Computed values

| Crystal | Space group | System | Method | Remark | Result | experiment |
|---|---|---|---|---|---|---|
| Zn<sub>3</sub>S<sub>2</sub>Se | P3m1, no. 156 | - | Stillinger-Weber (force field) | without LO-TO splitting | ω<sub>max</sub>(Γ) 461 cm⁻¹ | - |
| Fe-Mo compound Fe<sub>5</sub>Mo<sub>3</sub> | Im-3m, no. 229 | - | DFT (PBE) | - | net spin moment 1.2 μB per atom | - |
| Cu2ZnSnO4 | P-3m1 | at 4 GPa | rigid-ion Morse (force field) | - | average volume per atom 13 Å³ per atom | - |
| w-BN | - | uniaxially strained by +1.2% along [1-100] | DFT (PBE) | - | minimum optical phonon frequency ω<sub>min</sub> at the Γ point (imaginary modes negative) 470.3 cm⁻¹; one-third of the trace of the high-frequency dielectric tensor 4.630; directionally averaged long-wavelength refractive index 2.152 | unstrained BN (phase not stated): electronic permittivity 4.5; unstrained BN (zincblende, F-43m): refractive index 2.1 (300 K) |
| gallium chloride (Ga<sub>4</sub>Cl<sub>7</sub>) | R-3m, no. 166 | - | DFT (PBEsol) | - | average volume per atom 26 Å³ per atom | - |
| Cu<sub>3</sub>Si<sub>4</sub>O<sub>12</sub> | Im-3, no. 204 | - | WC | - | net spin moment 0.1 μB per atom | - |
| CdHgSeTe | I-4m2, no. 119 | - | DFT (r2SCAN) | - | theoretical density 6.681 g/cc; mean NN distance 2.722 Å; unit-cell edge length a 9.018 Å; lattice parameter c 12.70 Å | - |
| magnesium tin zinc oxide (Mg<sub>2</sub>SnZnO<sub>4</sub>) | I4mm, no. 107 | 6 GPa | DFT (PBEsol) | doubtful | hole effective mass (harmonic mean over directions) 1.431 mₑ | - |
| tantalum oxide (Ta<sub>2</sub>O<sub>5</sub>) | Cmmm, no. 65 | uniaxially strained by -1.5% along [010] | DFT (PBEsol) | - | hole effective mass (harmonic mean over directions) 2.148 mₑ; E(ε) − E(0) 2.814 meV per atom; stress along the uniaxial loading direction (positive for tension) -4.216 GPa | - |
| Ta2Nb4AsP5 | Imm2 | - | PET-MAD-S 1.6+D3(BJ) (machine-learned potential) | - | compression modulus 170 GPa | - |
| potassium lanthanum tin oxide (KLaSn<sub>2</sub>O<sub>6</sub>) | Fm-3m, no. 225 | - | PBE0@PBE | - | theoretical smallest direct gap 4.023 eV | - |
| VW<sub>3</sub>S<sub>5</sub>Se<sub>3</sub> | P3m1, no. 156 | - | DFT-LDA | - | net spin moment 0.0 μB per atom | - |
| TiZr<sub>2</sub>SiO<sub>8</sub> | I-4m2, no. 119 | - | DFT (PBE) | - | elastic stiffness c13 134.8 GPa; elastic stiffness c33 398.9 GPa; elastic stiffness c44 53.16 GPa | - |
| ScTi6Nb | P-6m2 | - | DFT-LDA | - | E<sub>f</sub> 0.1 eV atom⁻¹ | - |
| W-Mo-Al compound WMoAl<sub>10</sub> | P312, no. 149 | (10-10)-plane biaxial strain: +2%, cell clamped out of plane | DFT (PBE) | - | mean NN distance 2.797 Å; shortest Mo–neighbor distance in the first coordination shell 2.792 Å; maximum distance from Mo to its first-shell neighbors 2.882 Å | - |
| BaSr2Ge3O9 | P4/mmm | +4.5% biaxial strain in the (110) plane, other dimensions held | DFT (PBEsol) | - | density of states N(E) averaged over approximately E<sub>F</sub> ± 0.4 eV 0.232 states/eV per atom; E(ε) − E(0) 52.62 meV per atom; half-trace of the in-plane stress tensor (compression negative) 14.95 GPa | - |
| gray As | R-3m, no. 166 | - | DFT-LDA | doubtful: it includes the strain energy of another functional's geometry | energy relative to the Cmce phase -53.76 meV per atom | - |
| scandium indium aluminum oxide (Sc<sub>2</sub>InAlO<sub>6</sub>) | R3, no. 146 | R3 chemical order, 54% hetero-pairs | rSCAN | doubtful: it includes the strain energy of another functional's geometry | energy difference ΔE with respect to the R3 arrangement having 46% dissimilar-atom pairs 5.606 meV per atom | - |
| 2H-WTe<sub>2</sub> | - | - | GW (G0W0 from LDA) | - | theoretical E<sub>gap</sub> 1.1 eV | WTe2 (1T', 6-layer polytype): band gap 0.06 eV (quantum spin Hall monolayer on bilayer graphene/6H-SiC, scanning tunneling spectroscopy) |
| nickel germanide (Ni<sub>2</sub>Ge) | P6<sub>3</sub>/mmc, no. 194 | 6 GPa | DFT (PBE) | - | density of states N(E) averaged over approximately E<sub>F</sub> ± 0.2 eV 0.575 states/eV per atom | - |
| titanium cobalt palladium germanide (Ti<sub>3</sub>CoPd<sub>2</sub>Ge<sub>3</sub>) | Amm2, no. 38 | uniaxially strained by -0.5% along [100] | DFT (PBE) | - | density of states N(E) averaged over approximately E<sub>F</sub> ± 0.2 eV 0.768 states/eV per atom; E(ε) − E(0) 0.053 meV per atom; stress along the uniaxial loading direction (positive for tension) -0.524 GPa | - |
| Pb2Al | I4/mmm | - | r2SCAN+rVV10 | doubtful | average Fermi velocity 9.727 10⁵ m/s | - |
| indium gallium telluride (In<sub>3</sub>GaTe<sub>4</sub>) | I422, no. 97 | +1.5% (110) biaxial strain | DFT (r2SCAN) | - | unit-cell edge length a 8.495 Å; lattice parameter c 7.294 Å; theoretical density 5.834 g/cc; mean NN distance 3.024 Å; shortest Te–neighbor distance in the first coordination shell 2.834 Å; maximum distance from Te to its first-shell neighbors 2.842 Å | - |
| Gd3CoAu2Cu3 | R-3 | - | PBE+U | - | average volume per atom 20 Å³ per atom | - |